DFT results

Task: estimate the r²SCAN result for Ca2PdV2O8 (space group P-1).
Answer: net spin moment 0.00 Bohr magnetons per atom

Q: What does GGA-PBEsol give for the (001) facet of NbVN (space group P4/nmm)?
A: The vacuum work function is 3.08 eV.